Computed values

MgN2Ta (I4_1/amd, tetragonal), (101) slab, terminated by MgN over TaN / r²SCAN / tensile surface stress averaged over directions 0.3 N/m